## NbTa₂N₃ in P6̄2m
PET-OMat-S (machine-learned potential) results
volume: 11.6 Å³ per atom